Calculated properties

InZrN (space group Pnma) / DFT (r2SCAN) / ρ_calc 6.09 g/cm³ / energy above the convex hull of competing phases 679 meV per atom / E_coh 4.92 eV atom⁻¹ / Fermi-level density of states 0.34 per eV per atom
defect chalcopyrite HgAl₂Se₄ / DFT (r2SCAN) / ΔEf -0.83 eV atom⁻¹
Si₁₀B₁₁ (space group P1̄, No. 2), NM calculation / DFT (r2SCAN) / ΔEf 0.09 eV atom⁻¹
Ag2Bi2O3 (space group P-1) / r2SCAN+rVV10 / ρ_calc 9.44 g/cm³ / energy above the convex hull of competing phases 75 meV per atom / E_coh 3.74 eV atom⁻¹ / Fermi-level density of states 0.07 per eV per atom
BaInNb₂N₅ (space group P2₁2₁2₁, No. 19) / DFT (r2SCAN) / net magnetic moment μ 0.00 Bohr magnetons per atom
Ba₂VP₄ (space group I4̄2d, No. 122) / DFT (r2SCAN) / bulk modulus B 43 GPa
Ag₂TiSnO₆ (space group P2/m, No. 10) / r2SCAN+rVV10 / ρ_calc 6.44 g/cm³ / energy above the convex hull of competing phases 26 meV per atom / E_coh 4.83 eV atom⁻¹ / Fermi-level density of states 0.21 per eV per atom
CaLaNiFeO6 (space group Pc) / r2SCAN+U / bulk modulus B 165 GPa
Mg2CdTe3 (space group Cc), (33-1) surface / r2SCAN+rVV10 / specific surface energy 0.44 J/m^2
TiSnSi (space group P2₁/m, No. 11) / DFT (r2SCAN) / atomic volume 19.2 Å3/atom
Ga₄As₃N (space group P4̄3m, No. 215) / DFT (r2SCAN) / net magnetic moment μ 0.00 Bohr magnetons per atom
ordered Na₀.₅Li₁.₅S (space group P3̄m1, No. 164) / DFT (r2SCAN) / ΔEf -1.39 eV atom⁻¹
NiN₂O₂F₄ (space group P1̄, No. 2) / r2SCAN+rVV10 / shear modulus 18 GPa / Young's modulus E 44 GPa
PtCd (space group P2₁3, No. 198) / r2SCAN+rVV10 / ΔEf -0.25 eV atom⁻¹
high-temperature yttrium borohydride / r2SCANh / net magnetic moment μ 0.00 Bohr magnetons per atom
TlAuS₂(110) slab (space group P4/mbm, No. 127) / DFT (r2SCAN) / specific surface energy 0.16 J/m^2
RuOs₂O₆(103) slab (space group P4₂/mnm, No. 136) / DFT (r2SCAN) / specific surface energy 1.65 J/m^2
CaCdVO3Te (space group P21) / DFT (r2SCAN) / ρ_calc 4.40 g/cm³ / energy above the convex hull of competing phases 64 meV per atom / E_coh 4.92 eV atom⁻¹
Li₂₂PdTe₁₂ (space group P4̄m2, No. 115) / DFT (r2SCAN) / bulk modulus B 28 GPa
LiMnP (space group P4/nmm) / DFT (r2SCAN) / bulk modulus B 54 GPa
Ca3Sb (space group P-3m1) / DFT (r2SCAN) / net magnetic moment μ 0.00 Bohr magnetons per atom
V₂Mn₃Ge (space group P3̄m1, No. 164) / DFT (r2SCAN) / net magnetic moment μ 0.83 Bohr magnetons per atom
LaCuAl₃ (space group I4mm, No. 107) / DFT (r2SCAN) / net magnetic moment μ 0.00 Bohr magnetons per atom
sodium orthoniobate (space group I4̄3m, No. 217), element: Li / the filling of voids (a learned potential's choice of filling) / inserted Li per f.u. 3